DFT results

Calculations on monoclinic Zn$_2$HgSbI$_3$ (space group Pm, monoclinic) with r2SCAN yield a crystal density of 5.191 g/cm³, a mean NN distance of 2.659 angstrom, a cell length a of 7.393 angstrom, a lattice parameter b of 4.642 angstrom, a lattice parameter c of 7.774 angstrom and a lattice parameter β (conventional cell) of 90.96 °.